First-principles data

Formula	Symmetry	Functional	Absorption of a small sphere in water (400 to 700 nm) [μm²/μm³]	Absorption of a small sphere in water (700 to 1350 nm) [μm²/μm³]
Ba2Cu2SbP	P-6m2	r2SCAN+rVV10	13	1.7
rhombohedral Ca1 Cu2 Si1	R3m, rhombohedral	r2SCAN	28	5.4
orthorhombic Ni1 Si3 Zr2	Fmmm, orthorhombic	r2SCAN	11	5.0
monoclinic Ni1 Pd3 Si4	P2_1/m, monoclinic	r2SCAN	14	7.8
monoclinic Au5 La5 Rh2	C2/m, monoclinic	r2SCAN	20	6.7
tetragonal Ag1 As1 La1 O1	P4/nmm, tetragonal	r2SCAN	3.8	19
Pd3Ag4Au	Immm	r2SCAN	24	5.2
cubic Fe1 Mg1 O6 Sr2	Fm-3m, cubic	r2SCAN+U	16	5.5
rhombohedral Au6 Ba2 Cu1 Si1	R-3m, rhombohedral	r2SCAN	24	7.0
LaLuNi2Si4	Amm2	r2SCAN	15	7.1
monoclinic Al1 Ga5	P2_1/m, monoclinic	r2SCAN	3.8	1.8
MgAg2Au9	P4/mmm	r2SCAN	31	1.1
tetragonal Cu5 Ni1 Zn2	P4/mmm, tetragonal	r2SCAN	25	2.8
monoclinic Ca1 Sb6 Y5	C2/m, monoclinic	r2SCAN+rVV10	13	7.8
orthorhombic Ge4 La1 Y2	Immm, orthorhombic	r2SCAN	14	6.1
Y2IrAl	P21/m	r2SCAN	22	5.3
orthorhombic La1 Mg4 Rh1	Pmma, orthorhombic	r2SCAN	24	5.1
tetragonal Au3 Cu1	I4/mmm, tetragonal	r2SCAN	31	1.2
tetragonal Ca1 Sr1 Zn1	I4mm, tetragonal	r2SCAN	53	6.6
tetragonal Au4 In1 Sc5	P4/mmm, tetragonal	r2SCAN	22	9.5
tetragonal Ag1 La1 Sc2	P4mm, tetragonal	r2SCAN	23	4.8
tetragonal Au1 Mg1 Sr1	P4/nmm, tetragonal	r2SCAN	34	5.8
tetragonal Ga2 Hf1 Pd7	I4/mmm, tetragonal	r2SCAN	13	3.3
trigonal Ir12 P7 Y2	P-3, trigonal	r2SCAN	9.7	5.4